| Compound | Symmetry | Method | Remark | Energy relative to the composition-weighted average of Sr2AlTaO6 and Pb2AlTaO6 in their Fm-3m forms [meV/atom] |
|---|---|---|---|---|
| AlO6PbSrTa | F-43m | hybrid DFT (HSE06) | doubtful: the cell and its end members may not have kept one structure | -0.444 |